DD-PBE0 predicts that an O vacancy in amorphous InGaZnO4 of low density (5.24 g/cm³) (168-atom sample no. 7) (remark: a learned potential made the glass; not checked against measurements; corrected for the glass's own relaxation; a lower path may be missing) has a long-range migration barrier from the deepest site (charge +2) of 1.52 eV.